Within r²SCAN, ordered Zr0.5Ti0.5VSi4 (C222) is found to have a mean distance from Zr to its 10 nearest neighbours of 2.707 Å.